Calculated properties

When ZrHfS2Te2 (space group P-3m1) ((0001) plane strained biaxially by +1.5%) is calculated with DFT (LDA) (remark: doubtful), the strain energy per atom is 2.934 meV per atom.